crystal & symmetry & system & theory & remark & on-site force constant of Ni (softest direction) [eV/Å²] & on-site force constant of Ni (intermediate direction) [eV/Å²] & on-site force constant of Ni (stiffest direction) [eV/Å²] \\
\hline
wurtzite GaN & P63mc & Ni on Ga's site, charge -1, 2 unpaired electrons & HSE06 hybrid DFT & from a small supercell, whose images affect the defect strongly & 10.6 & 12.4 & 12.5 \\